compound & space group & case & functional & remark & result \\
\hline
Hf2ZrTiN4 & P2/m & - & optB88-vdW & doubtful: it includes the strain energy of another functional's geometry & formation energy per atom -2.1 eV per atom \\
Y$_{3}$Sc$_{4}$N$_{7}$ & #166 & ordered, space group R$\bar{3}$m, 14% unlike pairs & HSEsol & - & theoretical smallest valence-to-conduction band gap at the same k-point 1.560 eV \\
HfMo$_{2}$N$_{3}$ & #164 & - & LDA & - & volume 10 Å3/atom \\
CdMoCl$_{6}$ & #166 & - & rev-vdW-DF2 & - & volume 32 Å3/atom \\
RuNbC$_{2}$ & #187 & at 6 GPa & LDA & - & density of electronic states g(E) within roughly 0.2 eV on either side of the Fermi level 0.822 states/eV per atom; mean Fermi speed 2.667 10⁵ m/s \\
FeNiP$_{2}$Br$_{2}$ & #6 & at 6 GPa & r2SCAN & - & density of electronic states g(E) within roughly 0.2 eV on either side of the Fermi level 0.504 states/eV per atom \\
GaAlNP & #26 & - & r2SCAN & - & CBM effective mass 0.27 m0 \\
Ga$_{3}$AsSb$_{2}$ & #119 & -3% (001) biaxial strain & PBEsol & - & volume 26 Å3/atom \\
quartz-type germania & - & +2.4% (0001) biaxial strain & PBE & - & strain energy per atom 2.807 meV/atom; average in-plane normal stress (+ tensile, − compressive) 1.518 GPa \\
CdZnO$_{2}$ & #156 & - & PBE0 & - & theoretical electronic band gap 2.0 eV \\
defect chalcopyrite cadmium gallium telluride & - & - & LDA (VWN) & - & theoretical electronic band gap 0.9 eV \\
ZrTiGe2 & R-3m & +1.6% uniaxial strain along [0001] & PBE & - & a 3.789 Å; unit-cell edge length c 18.39 Å; density 6.193 g/cc; mean NN distance 2.642 Å; minimum first-shell distance around Ti 2.612 Å; first-shell Ti bond distance (max.) 2.612 Å \\